First-principles data

| crystal | space group | case | method | remark | result |
|---|---|---|---|---|---|
| process HCl + Cd(OH)(SeH)(H₂O)₂ → CdCl(OH)(H₂O)₂ + SeH₂ in the aqueous phase | - | non-ionized species at 1 mol·L⁻¹ in pure water, solvent not modeled explicitly | LC-ωPBE-D3(BJ)/SMD//B3LYP-D4 | checked against only a few measurements | change in Gibbs energy on reaction at 25 °C -27.0 kJ/mol |
| Langmuir–Hinshelwood step N₂H₄* + Br* → NH₂NH* + HBr* on the (321) surface of Mo precovered with 6.3 Br per nm² | - | surface cell area 1.11 nm² | r2SCAN+rVV10//rev-vdW-DF2 | the same calculation in rev-vdW-DF2 missed its lab check on clean surfaces' barriers; the layer rearranges into a higher form than its reference, and a lower one may exist | transition-state energy relative to the separately adsorbed reactants 1.91 eV; transition-state energy relative to the separately adsorbed products 0.56 eV |
| H₂O on Rh(211) in the presence of preadsorbed Cp (1.7 × 10¹⁴ cm⁻²) | - | surface cell area 1.78 nm² | RPBE//rev-vdW-DF2 | the same calculation in rev-vdW-DF2 missed its lab check on clean surfaces; the search may have missed a lower arrangement of the layer; the clean surface's cell may differ in width | change in adsorption energy relative to the clean surface (positive = weaker binding) 0.08 eV |
| reaction Ti(N(CH3)2)4(g) + Si2H6(g) → TiSi2(s) + 2 HN(CH3)2(g) + 2 CH3NCH2(g) + 3 H2(g) | - | - | ωB97M(2) with measured sublimation enthalpies and rev-vdW-DF2's formation energy of the solid | the same calculation in ωB97M-V missed its lab check | ΔH(298 K) of reaction 1.37 eV |
| amorphous In-Ga-Zn oxide (In:Ga:Zn = 10:1:1) | - | In atom (bonded to 5 O; 3.45 Å from the defect) at an O vacancy (charge +2; the missing O was bonded to 2 In and 1 Ga; nearest metals Ga at 2.1 Å, In at 2.4 Å, In at 2.4 Å, Zn at 2.9 Å and In at 3.5 Å) | HSE06 on r2SCAN geometries | such values missed their lab check, which had only other elements; a learned potential made the glass; the sign means little, as η is near 1 | C_Q(¹¹⁵In) -173 MHz |
| GaEt3 adsorbed on bare In0.5Ga0.5As(110) | - | coverage 0.69 per nm², intact | rev-vdW-DF2//r2SCAN+rVV10 | the same calculation in r2SCAN+rVV10 missed its lab check; the alloy is an ordered stand-in | binding energy to the surface (negative if bound) -1.08 eV |
| beta-Ga₂O₃ | C2/m | substitutional Se on the O site (SeO), charge +3, spin 1/2, on the O site with 3 Ga at a mean 1.91 Å, about C1 symmetry, nucleus: O with 1 Se at 1.78 Å and 2 Ga at 1.96 to 2.21 Å, 1.78 Å from the atom with the most spin | r2SCAN on HSE06 geometries | this charge is never the stable one; in a test radical the isotropic part was over 25% off the all-electron value | ¹⁷O hyperfine coupling (Axx + Ayy + Azz)/3 -15.1 MHz; uniaxial hyperfine constant b of the oxygen-17 nucleus (A∥ = a + 2b) -15.0 MHz |
| Si at the coincidence interface of Mo(110) with N-terminated WC-type TaN(0001) | - | substituting on the most open Mo site, one solute atom per 1.05 nm², matched at 15:14 surface cells, rotated by 0.4°, TaN strained by 1.4% and -0.7% | r²SCAN | not checked against measurements; an idealized interface, with no sites tried inside the TaN | energy change on moving the solute from a substitutional site in bulk Mo to the segregation site -0.14 eV |
| HfO2 | Pca21 | Y on Hf's site next to Y on Hf's site, charge -1, spin 1/2, about C1 symmetry, nucleus: Y with 7 O at 2.19 to 2.33 Å, part of the defect, 3.86 Å from the atom with the most spin | r2SCAN on HSE06 geometries | this charge is never the stable one; the electron may be partly the host's own; the isotropic part lacks core polarization | A_iso(⁸⁹Y) 0.72 MHz; ⁸⁹Y dipolar hyperfine coupling constant T (A∥ = A_iso + 2T) -0.03 MHz |
| the aqueous cleavage of the Si-O bond of Si(CH3)2(OH)-OSi(OH)3 (a cluster model of a low-k organosilicate) by HF2⁻ with NH4⁺ | - | 3 further explicit waters, etchant at 1 mol/L, its parts already together, associative path | PBE0-D3(BJ)/SMD//B3LYP-D4 | this method missed its lab check | G(reactant complex) − G(separated reactants) at 25 °C -1.7 kJ/mol; Gibbs energy of activation Δ‡G for TS1 measured from the isolated reactants (formation of the Si-F bond, 25 °C) 69.2 kJ/mol; Gibbs free energy change for forming the intermediate adduct from the separated reactants at 25 °C 60.3 kJ/mol; ΔG‡ of the second TS (Si–O scission with H transfer, 25 °C) measured from the separated reactants 64.9 kJ/mol; G_rel of the product complex (25 °C, reference: infinitely separated reactants) 9.5 kJ/mol |
| CH₃CHI on Me-amd-precovered Ir(111) (2.5 Me-amd/nm²) | - | 1.61 nm² cell, Me-amd: N,N'-dimethylacetamidinate | RPBE//rev-vdW-DF2 | the same calculation in rev-vdW-DF2 missed its lab check on clean surfaces | energy of formation from CH₄(g), HI(g) and H₂(g) 2.86 eV |
| bare Cu(100) | - | C atom (in C6H16NSi; bonded to H, N and 2 C; one of 2 alike) of reacted SiH3(NiPr2) (split into C6H16NSi (on Cu) and H (on Cu)), coverage 0.99 per nm² | r2SCAN+rVV10 | other products may be lower | r(C-H) 1.10 Å; r(C-N) 1.47 Å; length of the C–C bond 1.52 Å; height above the topmost non-hydrogen atom of the adsorbate-free surface 3.4 Å |